| formula | case | method | remark | result |
|---|---|---|---|---|
| a-Ga₂O₃ | O atom (bonded to 3 Ga; 2.00 Å from the defect) at interstitial H (charge -1; as a hydroxyl; nearest metals Ga at 2.6 Å, Ga at 2.6 Å, Ga at 2.8 Å, Ga at 2.9 Å and Ga at 3.1 Å) | LAK on r2SCAN geometries | such values missed their lab check; a learned potential made the glass; metals trap two of the electrons, and in HSE06 such forms are almost never as stable as charge +1; includes a lasting rearrangement of the glass | ¹⁷O quadrupole coupling constant (C_Q) 3.28 MHz |
| the gas-phase reaction InBr3(NMe3) → InBr3 + NMe3 | - | ωB97M(2)//PBE0-D3(BJ) | this method missed its lab check | reaction enthalpy for bond cleavage at 298 K 147.2 kJ/mol |
| clean AlN(0001)-(2×2) with Al adatoms | reaction AlCH3(g) → AlCH3* (adsorption of a growth species), periodic surface cell, 1.00 nm² | rev-vdW-DF2//r2SCAN+rVV10 | not checked against measurements | E_ads (negative for exothermic adsorption) -2.75 eV |
| (111) face of silicon capped with hydrogen atoms | neutral P atom on Si's site, periodic surface cell, 1.15 nm² | r2SCAN+rVV10 | - | avg. P-host bond length (top atomic layer) 2.33 Å; avg. P-host bond length (P in atomic layer 2) 2.32 Å; mean P–host bond distance with P in the 3rd atomic layer 2.33 Å; mean length of the P atom's bonds to the host (in the fourth atomic layer) 2.34 Å; mean length of the P atom's bonds to the host (in the eighth atomic layer) 2.34 Å; mean length of the P atom's bonds to the host (in the top atomic layer, without that site's H) 2.31 Å |